Calculated properties

Pb3MgS2Se2 (R3m) | DFT-PBEsol | incompressibility 59 GPa
rock-salt CdS, substitutional Gd impurity at the Cd site, substituted fraction x = 1/16 | PET-OMat-S+D3(BJ) (machine-learned potential) | energy of substitution -3.80 eV
Pt3Sn2S2Se8 (P3m1) | r2SCAN+D3(BJ) | density of states within about 0.4 eV of the Fermi energy 0.115 states/eV per atom
GaIn4Ag3Ba2 (C222), substitutional Pb impurity at the In site (site 3 of 3), substituted fraction x = 1/12 | vdW-DF3-opt1 | density of states within about 0.4 eV of the Fermi energy 0.554 states/eV per atom
W3Nb2TaC3 (P3m1), neutral W vacancy (site 1 of 3), 36-atom simulation cell | hybrid DFT (HSE06) | density of states within about 0.4 eV of the Fermi energy 0.299 states/eV per atom
Sn2AgSb (R-3m), (11-20) surface, 4.2 Å thick | DFT (LDA) | theoretical bandgap 0.00 eV
PdPt2RuLa6 (R3), neutral interstitial H atom, 30-atom cell, μ_i = μ_i(pure element) | DFT-PBEsol | E_form -0.67 eV
Ga3ZnLa (P2_1/m), (0 0 1) surface, 11.4 Å thick | hybrid DFT (HSE06) (remark: doubtful: it includes the strain energy of another functional's geometry) | surface energy σ 0.92 J m⁻²
InZn3Pd4Sr2 (P-4m2), neutral Sr vacancy, 30-atom simulation cell | DFT-PBEsol | density of states within about 0.4 eV of the Fermi energy 0.361 states/eV per atom
HfTiNbN3 (P3m1), (11-20) surface, 7.7 Å film | hybrid DFT (HSE06) | work function Φ 3.05 eV
SnPdAu2 (I-4m2) | r2SCAN+SOC | E_f -0.17 eV per atom
SnAu4Sr (F-43m), neutral Sn-on-Au antisite defect, 24-atom cell, μ_i = μ_i(pure element) | MACE-MPA-0 (machine-learned potential) | E_form 0.28 eV
NiY5Se4 (I4/m), (0 0 1) surface, 11.4 Å thick | hybrid DFT (HSE06) (remark: doubtful: the average over energy may be far from the value at the Fermi level itself, and can even change the other way) | density of states within about 0.2 eV of the Fermi energy 0.596 states/eV per atom
double perovskite ReCoBa2O6 | WC (remark: not the ground state) | maximum atom-resolved spin moment 2.186 μB
SnInZr2 (P4/mmm), substitutional Cd impurity at the In site, substituted fraction x = 1/8 | DFT (r2SCAN) | lattice parameter a 4.481 Å | lattice parameter c 4.380 Å | ⟨d_NN⟩ (dopant site, 12-fold coordination) 3.135 Å | volumetric strain based on volume per atom -0.266 %
Y8C3N (R-3m) | optB88-vdW | density of states within about 0.4 eV of the Fermi energy 0.799 states/eV per atom